Calculated properties

Formula & Space group & Case & Theory & Remark & Result \\
\hline
diamond cubic Si & Fd-3m & - & r2SCAN + 3- and 4-phonon and isotope scattering & not checked against measurements & average phonon scattering rate at 1 THz and 300 K 1.0 ns⁻¹; average phonon scattering rate at 1.5 THz and 300 K 2.7 ns⁻¹; average phonon scattering rate at 2 THz and 300 K 5.5 ns⁻¹; average phonon scattering rate at 3 THz and 300 K 14 ns⁻¹; average phonon scattering rate at 4 THz and 300 K 41 ns⁻¹; average phonon scattering rate at 6 THz and 300 K 53 ns⁻¹ \\
ZnO & - & - & HSE06 (partly with r2SCAN force constants) + 3- and 4-phonon and isotope scattering & not checked against measurements; the longest shear waves are probably too slow & average phonon scattering rate at 0.5 THz and 300 K 4.0 ns⁻¹; average phonon scattering rate at 1 THz and 300 K 7.7 ns⁻¹ \\
4H-SiC & - & 4H-type stacking & r2SCAN + 3- and 4-phonon and isotope scattering & not checked against measurements & average phonon scattering rate at 2 THz and 300 K 1.8 ns⁻¹; average phonon scattering rate at 3 THz and 300 K 6.6 ns⁻¹; average phonon scattering rate at 4 THz and 300 K 6.4 ns⁻¹; average phonon scattering rate at 6 THz and 300 K 23 ns⁻¹; average phonon scattering rate at 8 THz and 300 K 30 ns⁻¹; average phonon scattering rate at 12 THz and 300 K 100 ns⁻¹ \\
zinc blende AlP & - & - & HSE06 (partly with r2SCAN force constants) + 3- and 4-phonon and isotope scattering & not checked against measurements & average phonon scattering rate at 1 THz and 300 K 2.6 ns⁻¹; average phonon scattering rate at 1.5 THz and 300 K 5.3 ns⁻¹; average phonon scattering rate at 2 THz and 300 K 6.7 ns⁻¹; average phonon scattering rate at 3 THz and 300 K 25 ns⁻¹; average phonon scattering rate at 4 THz and 300 K 43 ns⁻¹; average phonon scattering rate at 6 THz and 300 K 55 ns⁻¹ \\